{"compound": "Ti2V2Ir", "space_group": "I4/mmm", "system": "(110) surface, 4.3 Å film", "method": "DFT (r2SCAN)", "surface energy [J/m²]": 2.41}
{"compound": "ordered K0.8Na0.2At", "space_group": "R-3m", "system": "(11-20) facet, 7.5 Å film", "method": "DFT (r2SCAN)", "surface energy [J/m²]": 0.20}
{"compound": "BiO8SbY2", "space_group": "Cmmm", "system": "(010) facet, 3.6 Å film", "method": "DFT (LDA)", "remark": "doubtful: it includes the strain energy of another functional's geometry", "surface energy [J/m²]": 1.11}
{"compound": "MoNi2Si3 (molybdenum nickel silicide)", "space_group": "R3m", "system": "(11-20) facet, 5.6 Å film", "method": "hybrid DFT (HSE06)", "remark": "doubtful: it includes the strain energy of another functional's geometry", "surface energy [J/m²]": 2.00}
{"compound": "In3SbTe2 (IST)", "space_group": "P-3m1", "system": "(10-10) facet, 3.7 Å film", "method": "PET-OMat-S (machine-learned potential)", "surface energy [J/m²]": 0.37}
{"compound": "Pt3Cu4 intermetallic", "space_group": "I4/mmm", "system": "(001) facet, 12.1 Å film", "method": "optB88-vdW", "remark": "doubtful: it includes the strain energy of another functional's geometry", "surface energy [J/m²]": 2.04}
{"compound": "Ta4Mo intermetallic", "space_group": "R-3m", "system": "(10-11) facet, 11.5 Å film", "method": "TM", "remark": "doubtful: it includes the strain energy of another functional's geometry", "surface energy [J/m²]": 3.38}
{"compound": "CaCo2As2 (calcium cobalt arsenide)", "space_group": "P4/nmm", "system": "(100) facet, 4.0 Å film", "method": "DFT (LDA)", "remark": "doubtful: it includes the strain energy of another functional's geometry", "surface energy [J/m²]": 1.20}
{"compound": "MgIn2 intermetallic", "space_group": "C2/c", "system": "(001) facet, 13.7 Å film", "method": "vdW-DF3-opt2", "remark": "doubtful: it includes the strain energy of another functional's geometry", "surface energy [J/m²]": 0.63}
{"compound": "RhCu8 intermetallic", "space_group": "I4/mmm", "system": "(110) facet, 16.1 Å film", "method": "DFT (LDA)", "remark": "doubtful: it includes the strain energy of another functional's geometry", "surface energy [J/m²]": 2.17}
{"compound": "NbRh intermetallic", "space_group": "P2_1/m", "system": "(010) facet, 9.1 Å film", "method": "GAM", "remark": "doubtful: it includes the strain energy of another functional's geometry", "surface energy [J/m²]": 2.50}
{"compound": "CsCaI3", "space_group": "R-3c", "system": "(10-10) surface, 5.0 Å film", "method": "PET-OMat-S (machine-learned potential)", "surface energy [J/m²]": 0.11}